First-principles data

P21/c ZrO2 co-doped with 6.25% Ga on the cation sublattice and 3.12% F on the anion sublattice, zero stress, one Zr30Ga2O62F2 special quasirandom structure (SQS) by r2SCAN+rVV10 (remark: not checked against measurements) -> min(apc, bpc, cpc) 5.136 angstrom, intermediate pseudocubic lattice parameter 5.180 angstrom, longest pseudocubic axis 5.335 angstrom